Ag3FeV2O8 (space group C2/c) by r²SCAN => shear modulus 22 GPa, Young's modulus 61 GPa
γ′-AlNi3 (space group No. 221) by r²SCAN => shear modulus 102 GPa, Young's modulus 261 GPa [measured: shear modulus 77.3 GPa (L1_2), Young's modulus 201 GPa (γ', polycrystalline average)]